We ran HSE06+D3(BJ) on HfSnTe3S (space group P-1) (remark: doubtful: it includes the strain energy of another functional's geometry) and found that its energy of mixing from HfSnS4 and HfSnTe4 in the C2/m structure is 16.35 meV/atom.